Task: estimate the PBEsol on r2SCAN geometries result for substitutional hafnium on an ruthenium site in a-Ru$_{50}$Ti$_{50}$ (averaged over sites) (remark: not checked against measurements; a learned potential made the glass).
Answer: substitution energy (against bulk Hf and bulk Ru) 0.54 eV

Task: estimate the r2SCAN+rVV10 result for the etch step *AsH + HF(g) → F (on 1 In) + *AsH-H (HF splitting its H-F bond; once the site has reacted with 1 HF) on bare (110) surface of InAs (1.57 nm² surface cell).
Answer: zero-point correction to the adsorption energy before reaction 0.02 eV

Q: What does r2SCAN+rVV10//rev-vdW-DF2 give for the reaction AlH(CH3)2* → AlH(CH3)* + CH3* on Al/Ni-terminated NiAl(110) precovered with 3.0 Me-amd per nm² (1.64 nm² cell, Me-amd: N,N'-dimethylacetamidinate) (remark: the same calculation in rev-vdW-DF2 missed its lab check on clean surfaces' barriers; the barrier may be too high, as the path starts above the reactants' lowest state; the layer rearranges into a higher form than its reference, and a lower one may exist)?
A: The activation barrier from the adsorbed reactant is 0.62 eV, the reverse activation barrier from the separately adsorbed products is 1.10 eV and the energy of the transition state relative to the gas-phase reactant is -0.81 eV.

Q: What does harmonic transition-state theory on RPBE//rev-vdW-DF2 give for the surface reaction HCOOH(ads) → CHOH(ads) + O(ads) on Cp-covered Ru(10$\bar{1}$5) (1.8 Cp nm⁻²) (surface cell area 1.69 nm²)?
A: The log10 of the forward rate constant in s⁻¹ (200 °C) is 3.1, the log10 of the forward rate constant in s⁻¹ (300 °C) is 4.8, the log10 of the forward rate constant in s⁻¹ (400 °C) is 6.0 and the log10 of the backward rate constant in s⁻¹ (300 °C, per site at unit coverages) is -2.2.

Q: What does rev-vdW-DF2 on r2SCAN+rVV10 geometries give for one H2 molecule in CaMgSi$_2$O$_6$ glass (lowest-energy interstitial site of one cell, centre 2.56 Å from the nearest pristine host atom, shortest contact with the host H···O 2.37 Å) (remark: not checked against measurements; a learned potential made the glass)?
A: The solution energy (from the free gas, negative if bound) is 0.01 eV.

Task: estimate the HSE06 ΔSCF on r2SCAN+rVV10 geometries result for a surface O atom (bonded to 3 In, and to Ti of the adsorbate; 0.5 Å below the adsorbate-free surface's top heavy atom; O-In 2.19 to 2.23 Å, O-adsorbate Ti 2.12 Å) beside reacted TiCl4 (split into Cl3Ti (on In and O) and Cl (on In)) on bare bixbyite In2O3(111) (coverage 0.56 per nm²) (remark: its lab check passed, but had no case like this; other products may be lower).
Answer: core-level O 1s binding energy (from the vacuum level of the adsorbate-free surface, calibrated to one measured line) 535.38 eV and core-level O 1s binding-energy shift (relative to the substrate's own line) 0.48 eV

Q: What does hybrid DFT (HSE06) give for the F-Li pair (FO–LiGa) in β-gallia (space group C2/m, monoclinic) (charge +1, spin 1, on the Ga site with 4 O at a mean 1.84 Å and the O site with 3 Ga at a mean 1.91 Å, about Cs symmetry, nucleus: Ga with 4 O at 1.83 to 1.86 Å, 3.31 Å from the atom with the most spin, mean of 2 alike)?
A: The quadrupole coupling eQVzz/h of ⁶⁹Ga is 17.4 MHz, the field-gradient asymmetry η is 0.80, the net spin on the atom (in its Voronoi cell) is -0.002 electrons, the net s spin on the atom (in its PAW sphere) is -0.001 electrons, the net p spin on the atom (in its PAW sphere) is -0.002 electrons and the net d spin on the atom (in its PAW sphere) is 0.001 electrons.

Task: estimate the PBEsol on r2SCAN+rVV10 geometries result for a shorted FeCAP made of (001)-oriented Pca21 Hf$_{0.5}$Zr$_{0.5}$O$_2$ and Pt(110) electrodes (8 cation layers thick, ordered alloy, fcc Pt strained to match the film, abrupt interfaces, single domain, polarization relative to cubic fluorite) (remark: not checked against measurements; the electrode is strained by up to 5.7%; an electrode reconstructed).
Answer: out-of-plane electric field in the film (negative if it opposes the polarization) 4.6 MV/cm

Task: estimate the LAK on r2SCAN geometries result for an O atom (bonded to 3 Ga; 3.65 Å from the defect) at an O vacancy (charge +2; the missing O was bonded to 2 Ga and 1 Zn; nearest metals Ga at 2.0 Å, Ga at 2.4 Å, Zn at 2.7 Å, Ga at 3.5 Å and Ga at 3.7 Å) in a-GaZnO (Ga:Zn = 1:1) (remark: such values missed their lab check; a learned potential made the glass).
Answer: quadrupole coupling C_Q of ¹⁷O -2.32 MHz

Task: estimate the r2SCAN+rVV10 result for the etch step CF4(g) → CF3 (on 1 O and 1 Ti) + F (on 1 Ti), with the surface's Ti-O parted (CF4 breaking its C-F bond) on pristine (001) facet of anatase TiO$_2$ (1.28 nm² surface cell) (remark: not checked against measurements; the surface is metastable, as it has a lower form).
Answer: adsorption energy before reaction (negative if bound) -0.29 eV and reaction energy (from the separated reactants to the product) -2.69 eV

Task: estimate the r2SCAN+rVV10 result for scandium-doped HfO$_2$ in the polar Pca2_1 phase, Sc on 12.5% of cation sites with compensating V_O on 3.12% of O sites ((001) film, 0% biaxial strain, Hf$_{28}$Sc$_4$O$_{62}$ SQS cell, homogeneous polarization switching via the tetragonal phase) (remark: the tetragonal structure is distorted).
Answer: volume per cation site (at the transition state) 33.05 Å³ and computed band gap (at the transition state) 4.64 eV

Task: estimate the DFT (r2SCAN) result for Ga on Si's site next to interstitial Ni in diamond cubic Si (space group Fd-3m) (in its lowest form at each charge).
Answer: relaxation volume (charge 0) 8.8 Å³, slope of the formation energy with tensile biaxial strain in the (001) plane (charge 0, minimum over orientations) -82 meV/%, slope of the formation energy with tensile biaxial strain in the (001) plane (charge 0, maximum over orientations) -38 meV/%, slope of the formation energy with tensile strain under uniaxial stress along [110] (charge 0, minimum over orientations) -54 meV/% and slope of the formation energy with tensile strain under uniaxial stress along [110] (charge 0, maximum over orientations) 19 meV/%

Task: estimate the LC-ωPBE-D3(BJ)/SMD//B3LYP-D4 with no outer waters result for the reaction [Fe(H$_2$O)$_6$]³⁺ + C$_5$H$_7$NO$_4$²⁻ ⇌ [Fe(C$_5$H$_8$NO$_4$)(OH)(H$_2$O)$_3$]⁺ + 2 H$_2$O in aqueous solution (ligand, in any protonation state: L-glutamate) (remark: the same calculation in ωB97M-V/SMD missed its lab check; the method's mean absolute error on like measurements is 10.4 log units).
Answer: log10 of the binding constant at 25 °C 36.0

Q: What does HSE06 on r2SCAN+rVV10 geometries give for a parallel bilayer of GaSe-type InS in AbbA BccB stacking (site order: bottom to top, uppercase = anion) (remark: not checked against measurements)?
A: The valence band maximum relative to the vacuum above (at 0.18 of the way from Γ to K) is -6.659 eV, the share of the valence band maximum on layer 1 from the bottom is 52 %, the share of the valence band maximum on layer 2 from the bottom is 48 %, the conduction band minimum relative to the vacuum above (at Γ) is -4.364 eV, the share of the conduction band minimum on layer 1 from the bottom is 47 % and the share of the conduction band minimum on layer 2 from the bottom is 53 %.

Task: estimate the LDA on r2SCAN+rVV10 geometries result for a shorted capacitor of wurtzite Al0.67Sc0.33N (0001) between Mo(110) electrodes (8 cation planes thick, ordered alloy with zigzag chains of the rarer cation, bcc Mo strained to fit the film, abrupt single-domain model, with Al in place of the metal of the electrode's first plane at its top interface, polarized toward the top interface) (remark: not checked against measurements; an electrode reconstructed).
Answer: out-of-plane electric field in the film (negative if it opposes the polarization) 1.4 MV/cm

Q: What does rev-vdW-DF2 give for the band of the bend of OH bonded to Si (mixed with the Si-O stretch of OH bonded to Si; motion of the slab's own bonds; the 2nd highest in wavenumber of 3 such; one mode per cell) at the reacting site before the step Ge-O-H* + Hf(NMe2)4 → Ge-O-Hf(NMe2)3* + HNMe2 (earlier: GeCl4 binds at O-H and loses Cl as HCl, then H2O replaces the grafted group's Cl with OH, releasing HCl (three times)) on α-cristobalite SiO$_2$(101) slab bearing 4.9 single silanols (≡Si-OH) per square nanometer of surface (cell area 1.6 nm²) (remark: not checked against measurements)?
A: The infrared intensity (per cell, field normal to the surface) is 0.4 km/mol.

Task: estimate the DFT (r2SCAN) result for brittle cleavage on a (111) plane containing an interstitial carbon layer in cubic metallic rhodium (space group Fm$\bar{3}$m, cubic) (1 C per 4 primitive in-plane unit cells (planar density 4.0 × 10¹⁴ cm⁻²), electrically neutral cell, fracture plane between layers initially 2.19 Å apart) (remark: r2SCAN probably overstates the clean faces' magnetism).
Answer: rigid separation energy (at a rigid opening of 0.25 Å) 0.429 J/m², rigid separation energy (at a rigid opening of 0.45 Å) 1.078 J/m², rigid separation energy (at a rigid opening of 0.49 Å) 1.216 J/m², rigid separation energy (at a rigid opening of 0.65 Å) 1.760 J/m², rigid separation energy (at a rigid opening of 0.9 Å) 2.511 J/m² and rigid separation energy (at a rigid opening of 1.4 Å) 3.484 J/m²

Q: What does DFT (r2SCAN) give for Mg at the Σ5 (210)/[001] symmetric tilt GB in body-centred cubic W (W substitutional site, 1.6 Å off the boundary plane, 1 solute/0.90 nm²) (remark: this method missed its lab check)?
A: The segregation energy from a substitutional site in bulk W (negative if bound) is -0.70 eV.

Q: What does LAK on r2SCAN geometries give for hexagonal SiC (4H, P6₃mc) with 3.0×10²¹ Cd atoms/cm³ occupying 6.25% of the Si positions (ordered array of neutral impurities on hexagonal (h) sites, 4 nearest-neighbor C, pure host's r2SCAN lattice, local symmetry 3m, spin-orbit coupling neglected) (remark: not checked against measurements; another form is close in energy, and other methods may prefer it; the conduction band edge is ill-defined)?
A: The shift on doping of the lowest level into which the conduction band edge splits (minority spin) is -0.011 eV, the spectral weight of the lowest level into which the conduction band edge splits (minority spin) is 22 %, the shift on doping of the second-lowest level into which the conduction band edge splits (minority spin) is 0.184 eV, the spectral weight of the second-lowest level into which the conduction band edge splits (minority spin) is 26 %, the shift on doping of the third-lowest level into which the conduction band edge splits (minority spin) is 0.520 eV and the spectral weight of the third-lowest level into which the conduction band edge splits (minority spin) is 31 %.

Q: What does LC-ωPBE-D3(BJ)/SMD//B3LYP-D4 give for the H$_2$O$_2$-induced oxidation in water of the Si–Ge linkage in a Si(GeH$_3$)(OH)$_2$–GeH$_3$ cluster representing SiGe (1 mol/L etchant, direct one-step oxidation, no extra explicit H2O) (remark: this method missed its lab check)?
A: The Gibbs energy of the reactant complex relative to the separated reactants (25 °C) is 27.7 kJ/mol, the Gibbs energy of the transition state relative to the separated reactants (Si-O forms, Ge-O forms, Si-Ge breaks, O-O breaks and H transfer, 25 °C) is 159.8 kJ/mol and the Gibbs energy of the product complex relative to the separated reactants (25 °C) is -453.5 kJ/mol.

Q: What does r2SCAN+rVV10 give for an I atom (bonded to Hf of the surface; accepting an H bond from O) of reacted HI (split into I (on Hf) and H (on O)) on bare monoclinic HfO2(-111) (coverage 0.76 per nm²) (remark: other products may be lower)?
A: The bond length I-Hf (to the surface) is 2.96 Å, the hydrogen-bond length from H to its acceptor (accepted from O) is 2.92 Å and the height above the adsorbate-free surface's top heavy atom is 1.4 Å.

Q: What does HSE06 ΔSCF on r2SCAN+rVV10 geometries give for an F atom (in F5W; bonded to W; accepting 2 H bonds from O; one of 5 alike) of reacted WF6 (split into F5OW (with O from the slab, with no bond to the surface) and F (on Mg)) on hydroxylated MgO(111) (13.1 bridging OH/nm²) (adsorbed at an areal density of 1.09/nm²) (remark: its lab check passed, but had no case like this; other products may be lower)?
A: The core-level F 1s binding energy (from the vacuum level of the adsorbate-free surface, calibrated to one measured line) is 687.87 eV.

Task: estimate the r2SCAN ΔSCF on r2SCAN+rVV10 geometries result for a Cl atom (in Cl3H2NTa; bonded to Ta; one of 3 alike) of the adsorbed product of the step N-TaCl4* + NH3 → N-TaCl3(NH2)* + HCl (earlier: TaCl5 binds at N-H and loses Cl as HCl) on β-Si$_3$N$_4$ (0001) with surface densities of 6.0 nm⁻² for NH$_2$ and 6.0 nm⁻² for NH (adsorbed at an areal density of 0.67/nm²) (remark: not checked against measurements; the product may have lower forms).
Answer: core-level Cl 2p3/2 binding-energy shift (relative to Cl bonded to Ta in gaseous TaCl5, a mean over 5 such atoms) -3.50 eV, initial-state part of the Cl 2p3/2 shift (relative to Cl bonded to Ta in gaseous TaCl5, a mean over 5 such atoms) -2.72 eV and final-state (screening) part of the Cl 2p3/2 shift (relative to Cl bonded to Ta in gaseous TaCl5, a mean over 5 such atoms) -0.78 eV

Task: estimate the DFT (r2SCAN) result for cleavage along the (110) plane of cubic beryllium telluride (space group F$\bar{4}$3m, cubic) (cleaved between atomic layers 2.00 Å apart, each surface terminated by both Be and Te) (remark: not checked against measurements).
Answer: relaxed work of separation (both faces together, in the 1×1 cell) 0.898 J/m², rigid work of separation (both faces together, unrelaxed) 1.674 J/m², peak traction (in rigid separation) 11.7 GPa, opening at the peak traction 0.6 Å and rigid work of separation per broken bond 1.18 eV

Q: What does DFT (r2SCAN) give for hexagonal hafnium metal (space group P6$_3$/mmc, hexagonal) (under (0001)[1$\bar{1}$00] shear, all other stress components relaxed)?
A: The true shear stress (at 15.4% shear strain) is 6.56 GPa, the true shear stress (at 17.5% shear strain) is 6.33 GPa and the true shear stress (at 21% shear strain) is -0.72 GPa.

Task: estimate the DFT (r2SCAN) result for (111) cleavage with S replacing Ir atoms at the fracture plane in cubic iridium (space group Fm$\bar{3}$m, cubic) (1 S per 4 primitive in-plane unit cells (planar density 3.91 × 10¹⁴ cm⁻²), electrically neutral cell, fracture plane between layers initially 2.22 Å apart).
Answer: rigid separation energy (rigidly separated, far apart) 4.084 J/m²

Task: estimate the PBE0-D3(BJ)/SMD//B3LYP-D4 result for H$_3$O⁺-assisted hydrolysis of Si(OH)F$_2$–OSiH$_3$ (a cluster mimicking SiO$_2$) at the Si–O bond in water (1 M etchant, 6 more waters treated explicitly, associative channel) (remark: this method missed its lab check; probably too high, as the hydronium must stay beside the bond).
Answer: Gibbs energy barrier at 25 °C (largest rise from the reactants or any minimum reached first) 57.9 kJ/mol and log10 of the Eyring rate per bond in s⁻¹ (25 °C, 1 mol/L of etchant) 2.6

Q: What does DFT (r2SCAN) give for Cu diffusion via vacancies in orthorhombic rhodium monosilicide (space group Pnma, orthorhombic) (replacing silicon, paired with a silicon vacancy, b the shortest and c the longest axis)?
A: The Bader charge of Cu (in the lowest state) is 0.11 e, the magnetic moment of Cu (in the lowest state) is 0 μB, the relaxation volume (in the lowest state) is -2.7 Å³, the shortest Cu-Si distance (in the lowest state) is 2.46 Å and the shortest Cu-Rh distance (in the lowest state) is 2.52 Å.

Q: What does LC-ωPBE-D3(BJ)/SMD//B3LYP-D4 give for the aqueous HF/acetic acid etch step that breaks the Si-O bond of the SiO$_2$ model cluster Si(OH)$_2$F-OSiH$_3$ (microsolvated by 3 additional H2O, c(preassociated etchant) = 1 mol/L, associative path) (remark: this method missed its lab check)?
A: The Gibbs energy of the reactant complex relative to the separated reactants (25 °C) is 10.6 kJ/mol.

Q: What does DFT (r2SCAN) give for the Cl-In pair (ClSe–InZn) in zinc blende ZnSe (charge 0, Cs symmetry, local vibrational mode: the only one) (remark: the structure may be metastable in r2SCAN)?
A: The isotope shift of the harmonic wavenumber (³⁷Cl in place of ³⁵Cl at the defect's Cl) is -4.6 cm-1.

Q: What does LC-ωPBE-D3(BJ)/SMD//B3LYP-D4 give for the aqueous cleavage of the Si-N bond of SiF3-N(CH3)2 (a cluster model of SiCN) by H3PO4 (3 further explicit waters, etchant at 1 mol/L, associative path) (remark: this method missed its lab check; another path, with a much lower barrier, may be taken instead; rough, as its top isn't a saddle; ωB97M-V's Si-N barriers are far below those from measured etch rates)?
A: The Gibbs energy barrier at 25 °C (largest rise from the reactants or any minimum reached first) is 71.3 kJ/mol and the log10 of the Eyring rate per bond in s⁻¹ (25 °C, 1 mol/L of etchant) is 0.3.

Q: What does HSE06//r2SCAN+rVV10 give for the reaction H(surface) + 1/2 Cl2(g) → Cl(surface) + 1/2 H2(g) on diamond(100)-(2×1), with one H on each dimer atom, after replacing 7.9 H per nm² by Cl (1.01 nm² cell) (remark: r2SCAN+rVV10 missed its lab check on metals)?
A: The mean reaction energy (from zero up to this coverage) is 0.06 eV.